{"compound": "wurtzite ZnO", "system": "copper-vacancy pair (Cu_Zn–V_Zn), charge -1, spin 1, about Cs symmetry, nucleus: Cu with 4 O at 1.82 to 1.93 Å, part of the defect and with the most spin", "method": "DD-PBE0 on HSE06 geometries", "remark": "transition-metal guests' couplings missed their lab check; the orbital term is left out, and may be large", "dipolar ⁶³Cu hyperfine coupling A_dip (A∥ = A_iso + 2A_dip) [MHz]": -31.3}
{"compound": "CuAu-I ordered InGaAs2", "space_group": "P-4m2", "system": "Ga on As's site, an ordered alloy, in its lowest form at each charge", "method": "HSE06", "remark": "not checked against measurements", "change in defect formation energy at -1.5% volumetric strain under hydrostatic deformation, charge state 0 [meV]": 8, "change in defect formation energy at +1.5% volumetric strain under hydrostatic deformation, charge state 0 [meV]": -13, "formation enthalpy change of the defect in charge state 0 with -2% equibiaxial strain in the (001) plane [meV]": -194, "formation enthalpy change of the defect in charge state 0 with +2% equibiaxial strain in the (001) plane [meV]": 134, "formation enthalpy change of the defect in charge state 0 with uniaxial loading along the tetragonal-cell [100] direction to -1% strain, preferred orientation [meV]": -133, "formation enthalpy change of the defect in charge state 0 with uniaxial loading along the tetragonal-cell [100] direction to +1% strain, preferred orientation [meV]": -44}
{"compound": "isolated neutral Lu–W atom pair", "system": "lowest-lying state found, measured from the free-atom dissociation limit", "method": "scalar-relativistic r2SCAN", "remark": "not checked against measurements; lacks spin-orbit coupling, which matters here", "energy relative to the separated atoms at R = 1.1 Å [eV]": 153.2, "energy relative to the separated atoms at R = 1.2 Å [eV]": 93.32, "energy relative to the separated atoms at R = 1.3 Å [eV]": 57.17, "energy relative to the separated atoms at R = 1.4 Å [eV]": 34.52, "energy relative to the separated atoms at R = 1.5 Å [eV]": 20.41, "energy relative to the separated atoms at R = 1.6 Å [eV]": 11.80}
{"compound": "reaction Ni(acac)2(g) + 2 SiH3CH3(g) → NiSi2(s) + 2 CH3C(O)CHCCH2(g) + 2 HCHO(g) + 5 H2(g)", "system": "acac: acetylacetonate", "method": "rev-vdW-DF2", "remark": "this method missed its lab check, putting depositions too far uphill", "ΔE_el for the reaction [eV]": 6.15, "reaction free energy at 200 °C with each gas at 1 bar [eV]": 1.29, "reaction free energy at 300 °C with each gas at 1 bar [eV]": 0.45, "reaction free energy at 400 °C with each gas at 1 bar [eV]": -0.39}
{"compound": "O interstitial in amorphous In-Ga-Zn-O (In:Ga:Zn = 2:1:2)", "system": "site with a peroxide configuration at q = 0, O–Zn and O–In bonds of 2.00 and 2.14 Å on one O and 1.93 and 2.27 Å on the other, respectively", "method": "r2SCAN", "remark": "a learned potential made the glass; not checked against measurements, and a related check on crystals missed; one site in one model", "transition level ε(0/2−) measured from the VBM [eV]": 0.98}
{"compound": "Mo(110) (clean surface)", "system": "Ru atom (bonded to 8 C, and to Mo of the surface) of intact adsorbed RuCpEt(CO)2, areal coverage of 0.89 per square nanometer", "method": "r2SCAN ΔSCF on r2SCAN+rVV10 geometries", "remark": "its lab check passed, but had no case like this; its calibration, in a metal, may not carry over; less sure for a transition metal in a compound", "Ru 3d5/2 core-level binding energy (CLBE, Fermi-level reference, aligned to one measured peak) [eV]": 280.58}
{"compound": "orthorhombic W2C", "method": "RPBE//rev-vdW-DF2", "remark": "not checked against measurements", "temperature-dependent free energy of formation evaluated at 200 °C in the harmonic approximation [eV/atom]": -0.038, "temperature-dependent free energy of formation evaluated at 300 °C in the harmonic approximation [eV/atom]": -0.040, "temperature-dependent free energy of formation evaluated at 400 °C in the harmonic approximation [eV/atom]": -0.043}
{"compound": "Cu segregant at the N-terminated Ru(0001)/TiN(111) coincidence interface", "system": "1.01 nm² of interface per solute atom, surface cell ratio 16:13, relative rotation 13.9°, residual TiN strain 0.3% / 0.3%", "method": "r2SCAN", "remark": "not checked against measurements; an idealized interface, with no sites tried inside the TiN", "segregation energy at the most stable site, relative to a substitutional site in bulk Ru (negative = favorable segregation) [eV]": -0.79}
{"compound": "parallel bilayer InSe with AbbA BccB stacking", "system": "biaxially strained by +1%, stacking written from the bottom layer up, anion sites capitalized", "method": "rev-vdW-DF2", "remark": "not checked against measurements", "ΔV (top vacuum − bottom vacuum) [mV]": -3.8, "rigid-layer shear (C) mode frequency [cm⁻¹]": 13.4, "interlayer breathing mode frequency in the rigid-layer approximation [cm⁻¹]": 23.4, "atom-averaged electrostatic potential of the upper layer minus that of the lower layer [mV]": -4.8}
{"compound": "hydroxylated monoclinic HfO2(-111), with 2.3 terminal OH and 2.3 bridging OH per nm²", "system": "band of the torsion of OH bonded to Hf (mixed with the bend of OH bonded to Hf; the higher in wavenumber of 2 such; one mode per cell) at the reacting site after the step O-H* + HfI4 → O-HfI3* + HI, 1.3 nm² cell", "method": "PBEsol", "remark": "not checked against measurements; the product may have lower forms; rough, from few k-points", "total in-plane IR intensity per cell (both components added) [km/mol]": 35}
{"compound": "TS2 of the aqueous Si(OH)3-OSi(OH)3 + H2O reaction assisted by HF (Si–O cleavage, cluster model of SiO2)", "system": "3 further explicit waters, etchant at 1 mol/L, associative path; at this point: Si-O breaks and 2 H transfers", "method": "ωB97M-V/SMD//B3LYP-D4", "Wiberg bond index (WBI) for the Si-O bond to the departing group": 0.39, "q_IAO(central Si) [e]": 1.88, "partial charge on the leaving oxygen from intrinsic atomic orbital analysis [e]": -0.94}
{"compound": "methyl-terminated amorphous SiO2 (model SiOCH, 2.8 Si-CH3 nm⁻² and 1.4 OH nm⁻²) with MoOF4 chemisorbed via O-H* + MoOF4 → O-MoOF3* + HF", "system": "reaction MoOF3* + H2 → MoHF3(OH)*, surface cell area 1.45 nm², p = 10 Pa", "method": "transition-state theory on ωB97M-V//r2SCAN+rVV10", "remark": "not checked against measurements; one patch of a glass that a learned potential made; the adsorbed and transition states count from slightly different forms of the surface; the reference surface relaxed to a lower form; the slab may have a lower form; with estimated vibrations", "lg(k/s⁻¹) for the reaction starting from the adsorbed state, 250 °C": -10.9}
{"compound": "HCHO adsorbed on monolayer MoS2 (freestanding)", "system": "undissociated, 0.72 molecules/nm²", "method": "RPBE-D3//r2SCAN+rVV10", "remark": "not checked against measurements", "adsorbate binding energy E_b (more negative = stronger binding) [eV]": -0.19}
{"compound": "amorphous InGaZnO4 generated with a cooling rate of 270 K/ps", "system": "In atom (bonded to 4 O; 3.42 Å from the defect) at interstitial H (charge +1; as a hydroxyl; nearest metals Zn at 2.4 Å, Zn at 2.5 Å, Ga at 2.6 Å, In at 2.8 Å and Zn at 2.8 Å)", "method": "LAK on r2SCAN geometries", "remark": "such values missed their lab check, which had only other elements; a learned potential made the glass; includes a lasting rearrangement of the glass", "¹¹⁵In nuclear quadrupole coupling constant (C_Q) [MHz]": 147}
{"compound": "diamond cubic Si", "space_group": "No. 227", "system": "carbon-nitrogen pair (C_Si–N_Si), lowest-energy configuration for each charge state", "method": "HSE06", "lowest principal value of the elastic dipole tensor for q = -1, E_F = E_VBM (positive = expansive) [eV]": -33.0, "median eigenvalue of P_ij for q = -1 and E_F = E_v (positive = lattice expansion) [eV]": -33.0, "largest elastic dipole eigenvalue at charge -1, Fermi energy at the valence-band maximum (positive if the lattice expands) [eV]": -3.6}
{"compound": "Si36F8O68 model of FSG (SiOF) containing 7 atom % F", "system": "one He atom, passing through the bottleneck of one cell (ring of 9 Si and 9 O), centred 1.73 Å from the nearest atom of the undeformed glass, tightest contact He to F at 2.23 Å", "method": "r2SCAN+rVV10", "remark": "not checked against measurements; the glass is a bond-switching model", "E_a for permeation (highest transition state on the easiest route through the glass vs. the free gas) [eV]": 0.27, "diffusion barrier (highest point on the lowest-barrier path through the glass, relative to the lowest-energy site) [eV]": 0.31, "zero-point vibrational energy correction to the permeation barrier height [eV]": 0.04}